| Formula | Symmetry | Theory | Largest atomic magnetic moment [μB] | μ$_{0M}$ [T] | Magnitude of the spin polarisation of the Fermi-level density of states [%] | Energetic preference for ferromagnetism over the lowest-lying alternative ordering [meV per magnetic atom] |
|---|---|---|---|---|---|---|
| half-Heusler MnPtBi | - | r2SCAN+rVV10 | 4.22 | 0.77 | 24 | 98 |
| V$_2$O$_2$N | C2/m | DFT-r2SCAN | 1.57 | 0.65 | 100 | 10 |